formula & space group & system & functional & remark & result \\
\hline
CaMg2I6 & C2/m & sheet, 1 layer & DFT (LDA) & doubtful: it includes the strain energy of another functional's geometry & E$_{f}$ -1.58 eV atom⁻¹ \\
rhombohedral Zr$_{3}$CN & R$\bar{3}$, rhombohedral & (0001) slab, 15.8 Å thick & DFT-PBEsol & - & density of states within about 0.2 eV of the Fermi energy 0.685 states/eV per atom \\
zinc-blende AlP & F$\bar{4}$3m, cubic & - & DFT-PBEsol & - & G$_{H}$ 46.05 GPa; VRH-averaged elastic modulus E 117.4 GPa; elastic stiffness constant C$_{11}$ 128.0 GPa; elastic stiffness constant C$_{12}$ 66.08 GPa; elastic stiffness constant C$_{44}$ 60.12 GPa; Voigt-Reuss-Hill Poisson ratio ν$_{VRH}$ 0.274 \\
LiLaTiO4 & P4/nmm & (100) surface, 3.8 Å film & PBEsol+U & - & EA 2.01 eV \\